## Fr₄Pd₂SbAs (Amm2)
PET-MAD-S 1.6 (machine-learned potential) results
energy of mixing ΔE_mix (reference states: Fr₂PdAs and Fr₂PdSb, both in space group Amm2): -7.715 meV/atom